At the r2SCAN level, tetragonal TlRaO₃ [I4/mcm] shows a computed energy gap of 0.00 eV.
At the r2SCAN level, monoclinic Na₂GaAlSn₄ [P2₁] shows a volume of 27.2 A^3/atom.